Simulation summary

crystal	space group	theory	Sommerfeld coefficient γ in r2SCAN [mJ/(mol K²)]
AcCd₂	Imma	r2SCAN with the coupling to phonons	10.95
InZr2Te4	P2/m	r2SCAN with the coupling to phonons	10.01